cubic diamond (carbon), Mg(C)-Ge(C) pair, charge -1, spin 1/2, about Cs symmetry, nucleus: C with 4 C at 1.49 to 1.58 Å, 2.24 Å from the atom with the most spin, mean of 2 alike by hybrid DFT (HSE06) -> principal ¹³C hyperfine value (smallest in size) 34.1 MHz, principal ¹³C hyperfine value (middle in size) 34.4 MHz, principal ¹³C hyperfine value (largest in size) 38.9 MHz, core-polarization part of the isotropic ¹³C hyperfine coupling -0.30 MHz
3C-SiC in F-43m, B on Si's site next to C on Si's site, 3C polytype, charge 0, spin 1/2, about Cs symmetry, nucleus: C with 1 C at 1.57 Å and 2 Si at 1.91 Å, with the most spin by hybrid DFT (HSE06) -> principal ¹³C hyperfine value (smallest in size) 37.4 MHz, principal ¹³C hyperfine value (middle in size) 39.0 MHz, principal ¹³C hyperfine value (largest in size) 220 MHz, core-polarization part of the isotropic ¹³C hyperfine coupling -70.7 MHz